DFT results

orthorhombic Al$_4$PAs$_2$Sb (space group Pmm2, no. 25), Se substitutional on P (Se$_\text{P}$), 1 in 4 by revPBE -> calculated maximum gap around the Fermi energy 0.631 eV, calculated electronic gap between occupied and empty levels 0.000 eV